{"formula": "rhombohedral MnK3Cs3Cl8", "sg": "#166", "xc": "r2SCAN+U+rVV10", "electrons per atom (filled shells, Cs 5p)": 6.0, "band centre from the valence band top (filled shells, Cs 5p) [eV]": -6.95, "electrons per atom (filled shells, K 3p)": 6.0, "band centre from the valence band top (filled shells, K 3p) [eV]": -11.85, "electrons per atom (filled shells, Mn 3d)": 5.2, "band centre from the valence band top (filled shells, Mn 3d) [eV]": -2.44}
{"formula": "Sr4Fe3ReO12", "sg": "Im-3m", "xc": "r2SCAN", "mean spins with what they induce (Fe) [μB]": 4.75}
{"formula": "orthorhombic PbNa2I4", "sg": "#65", "xc": "r2SCAN+rVV10", "energy above hull [meV/atom]": 2, "cohesive energy [eV/atom]": 2.75, "density [g/cm³]": 4.83, "formation energy with spin-orbit coupling [eV/atom]": -1.106}
{"formula": "tetragonal PtRhCaGe2", "sg": "#119", "xc": "r2SCAN", "interband ε2 (0.5 eV)": 42, "interband ε2 (0.75 eV)": 45, "interband ε2 (1 eV)": 28, "interband ε2 (1.25 eV)": 20, "interband ε2 (1.5 eV)": 17, "interband ε2 (2 eV)": 15}
{"formula": "tetragonal GaPt3La2Si4", "sg": "#115", "xc": "r2SCAN", "states at Fermi level with spin-orbit coupling [per eV per atom]": 0.30}
{"formula": "trigonal Zr2N", "sg": "#164", "xc": "r2SCAN", "mean Bader charge (Zr) [e]": 1.07, "mean Bader charge (N) [e]": -1.95}
{"formula": "orthorhombic PuNa2KO5", "sg": "#71", "xc": "r2SCAN shifted to the HSE06 gap", "refractive index at long wavelengths": 1.94, "electronic permittivity": 3.78, "refractive index at 589 nm": 2.03, "birefringence at long wavelengths": 0.039, "birefringence at 589 nm": 0.010, "Abbe number": 13}
{"formula": "CaO", "sg": "P63/mmc", "xc": "r2SCAN + spin-orbit coupling", "valence spin splitting [meV]": 0.00, "valence spin splitting coefficient α [eV Å]": 0.00, "conduction spin splitting [meV]": 0.00, "conduction spin splitting coefficient α [eV Å]": 0.00}